First-principles data

crystal	symmetry	case	functional	remark	result
SnZnO2	No. 2	-	LDA	-	theoretical smallest direct gap 1.691 eV
Ta2NbWC4(110) surface	No. 99	11.1 Å film	GGA-PBEsol	-	density of states within about 0.2 eV of the Fermi level 0.409 states/eV per atom
Rh8Pt	I4/mmm	(110) surface, 11.4 Å film	HSE06	-	density of states within about 0.2 eV of the Fermi level 0.939 states/eV per atom
CaZnPtGe2(100) surface	No. 119	8.3 Å film	HSE06	-	density of states within about 0.2 eV of the Fermi level 0.296 states/eV per atom
TaMoS3Se	No. 26	-	rVV10	-	volume 20.1 Å³/atom
LaY6LuSi8	Cm	-	mBEEF	-	energy of formation -0.80 eV/atom
Ti5In3	No. 65	neutral indium vacancy defect (next to 4 In and 8 Ti), 32-atom cell	HSE06	-	density of states within about 0.4 eV of the Fermi level 0.766 states/eV per atom
VCoPtPd	No. 119	rhodium replacing cobalt, 1 in 8	r²SCAN	doubtful	lattice constant a 3.816 Å; lattice constant c 7.576 Å; mean distance from the doped site to its 12 nearest neighbours 2.706 Å; change in volume per atom 0.487 %